| formula | space group | system | functional | remark | result |
|---|---|---|---|---|---|
| GaAlB2P4 | Amm2 | - | PET-MAD-S 1.6 (machine-learned potential) | without LO-TO splitting | top zone-centre optical mode 687 cm⁻¹ |
| wolframite-type nickel(II) molybdate | - | +2.4% strain along the [100] axis, no transverse cell relaxation | r2SCAN+rVV10 | not the ground state | magnetic moment 0.33 Bohr magnetons per atom |
| Zr3W2AlC2 | P3m1 | - | DFT (PBEsol) | - | lowest q = 0 optical phonon frequency ν_opt (minus sign if imaginary) -28.31 cm⁻¹ |
| Cs2SeF2Br3Cl | Fmm2 | - | r2SCAN meta-GGA | doubtful | direction-averaged hole mass mh (harmonic mean) 1.735 mₑ |
| MgScIrPt | F-43m | - | revTPSS | - | calculated VBM–CBM gap 0.00 eV |
| YTiIr2Al | I-4m2 | - | MACE-MPA-0 (machine-learned potential) | without LO-TO splitting | top zone-centre optical mode 326 cm⁻¹ |
| Sr2LuWO6 | C2/m | +4.5% shear deformation between [100] and [010] | DFT (PBEsol) | without LO-TO splitting | top zone-centre optical mode 798 cm⁻¹ |
| Ga4AlN2As3 | R3m | -0.5% (0001) biaxial strain | rMS-RPBEl | - | DOS near EF (about ±0.2 eV) 0.102 states/eV per atom |
| Cs2PtF4Cl2 | I4/mmm | +2% axial strain in the [001] direction | DFT (PBEsol) | - | strain-induced change in total energy 0.354 meV/atom; uniaxial stress (tension positive) 0.247 GPa |
| InGa4P5 | Imm2 | - | PET-MAD-S 1.6+D3(BJ) (machine-learned potential) | - | speed of sound (shear waves, polycrystal) 3.240 km/s; Debye temperature from elastic constants 388.9 K |
| Mg2ZnSe2Te | I-4m2 | - | LMBJ | - | calculated VBM–CBM gap 2.74 eV |
| cadmium(II) selenide | R3m | constrained to the CdS lattice | DFT (PBEsol) | - | mean NN distance 2.522 angstrom; Se-site bond length averaged over the 4 nearest neighbours 2.522 angstrom |
| Cd5SSe4 | I-4 | - | r2SCAN meta-GGA | - | lowest q = 0 optical phonon frequency ν_opt (minus sign if imaginary) 47.82 cm⁻¹; average lattice thermal conductivity at 300 K 8.048 W/m·K; in-plane (⊥ c) lattice thermal conductivity at 300 K 8.257 W/m·K; lattice thermal conductivity parallel to c (300 K) 7.630 W/m·K; average κL at 300 K (isotopically pure) 8.267 W/m·K |
| L10 NiPd | - | - | HSE06 hybrid DFT | - | lowest q = 0 optical phonon frequency ν_opt (minus sign if imaginary) 170.9 cm⁻¹ |
| Zr6In2N | Fm-3m | - | rev-vdW-DF2 | - | formation energy per atom -0.63 eV per atom |
| Pd3TeS2Se3 | P3m1 | - | DFT-LDA | - | calculated VBM–CBM gap 0.00 eV |